Calculations on a (001)-oriented orthorhombic CsSi surface (Cmcm) (11.7 Å thick) with AM05 yield a density of states within about 0.2 eV of the Fermi level of 0.311 states/eV per atom. Calculations on a (100)-oriented tetragonal IrPdGe surface (P4/nmm) (7.7 Å thick) with RPBE yield a density of states within about 0.2 eV of the Fermi level of 0.675 states/eV per atom. With PBE, we obtain for the (100) surface of HfCoNiSi2 (I-4m2) (3.7 Å film) a density of states within about 0.2 eV of the Fermi level of 0.636 states/eV per atom. Calculations on tetragonal RuNiSi$_{2}$ (P4/mmm) with PBEsol yield a density of states within about 0.2 eV of the Fermi level of 0.341 states/eV per atom and a mean Fermi velocity of 4.779 10⁵ m/s. With r2SCAN, we obtain for a (0001)-oriented D019 MgCd$_{3}$ surface (7.6 Å thick) (remark: doubtful) a density of states within about 0.2 eV of the Fermi level of 0.358 states/eV per atom. With PBEsol, we obtain for a (100) film of Pd$_{2}$Au$_{3}$ (thickness ≈ 8 Å, indexed as {211} in the underlying cubic cell, Pt substituted for the outermost Pd) (remark: doubtful) a density of states within about 0.2 eV of the Fermi level of 0.725 states/eV per atom. With PBE, we obtain for tetragonal WTiO$_{4}$ (I$\bar{4}$m2) a density of states within about 0.2 eV of the Fermi level of 0.290 states/eV per atom. With r2SCAN, we obtain for a (100) film of AgIn (slab thickness of about 7 Å, surface indexed in the ordered cell) a density of states within about 0.2 eV of the Fermi level of 0.395 states/eV per atom. With PBE, we obtain for a (11-20) film of SrSi$_{2}$ (approximately 10 Å thick) (remark: doubtful) a density of states within about 0.2 eV of the Fermi level of 0.254 states/eV per atom. Calculations on the (100) surface of TaWN2 (Imm2) (4.4 Å film) with r2SCAN yield a density of states within about 0.2 eV of the Fermi level of 0.836 states/eV per atom. With vdW-DF, we obtain for a (11$\bar{2}$0)-oriented hexagonal Sc$_{2}$CuGeN$_{4}$ surface (P$\bar{6}$m2) (8.5 Å thick) a density of states within about 0.2 eV of the Fermi level of 0.125 states/eV per atom. With r2SCAN, we obtain for a (100)-oriented tetragonal LuNi$_{2}$B$_{2}$C surface (I4/mmm) (5.1 Å thick) a density of states within about 0.2 eV of the Fermi level of 0.470 states/eV per atom. With PBEsol, we obtain for the (100) surface of TaW (Cmmm) (11.2 Å film) a density of states within about 0.2 eV of the Fermi level of 1.097 states/eV per atom. With PBE, we obtain for a (11$\bar{2}$0)-oriented trigonal AuCoAs$_{2}$ surface (P$\bar{3}$m1) (7.7 Å thick) a density of states within about 0.2 eV of the Fermi level of 0.653 states/eV per atom. With PBEsol, we obtain for a (11$\bar{2}$0)-oriented rhombohedral Be$_{2}$Co$_{4}$GaGe surface (R$\bar{3}$m) (7.7 Å thick) a density of states within about 0.2 eV of the Fermi level of 0.831 states/eV per atom. With PBEsol, we obtain for the (100) surface of AlSb (Cmcm) (8.2 Å film) (remark: doubtful) a density of states within about 0.2 eV of the Fermi level of 0.502 states/eV per atom. With revPBE+D3(BJ), we obtain for a (11$\bar{2}$0)-oriented L11 AgSbTe$_{2}$ surface (6.5 Å thick) a density of states within about 0.2 eV of the Fermi level of 0.418 states/eV per atom. Calculations on a (0001) film of Ag (roughly 7 Å in thickness, outermost Ag sites occupied by Cu) with WC (remark: doubtful) yield a density of states within about 0.2 eV of the Fermi level of 0.371 states/eV per atom. With PBE, we obtain for a (11$\bar{2}$0)-oriented hexagonal MnCo surface (P$\bar{6}$m2) (7.3 Å thick) (remark: doubtful) a density of states within about 0.2 eV of the Fermi level of 1.986 states/eV per atom. Calculations on orthorhombic ZrTiSi$_{4}$ (F222) with RPBE yield a density of states within about 0.2 eV of the Fermi level of 0.357 states/eV per atom. Calculations on the (0001) surface of alpha-Ti (P63/mmc) (16.2 Å film) with PBEsol yield a density of states within about 0.2 eV of the Fermi level of 1.379 states/eV per atom. Calculations on a (110)-oriented B2 PdAl surface (6.5 Å thick) with PBEsol yield a density of states within about 0.2 eV of the Fermi level of 0.412 states/eV per atom. With PBE+D3(BJ), we obtain for tetragonal CuSnO$_{2}$ (P4mm) a density of states within about 0.2 eV of the Fermi level of 0.433 states/eV per atom and a mean Fermi velocity of 3.305 10⁵ m/s. Calculations on a (0001) film of Cu (about 8 Å thick) with r2SCAN yield a density of states within about 0.2 eV of the Fermi level of 0.344 states/eV per atom.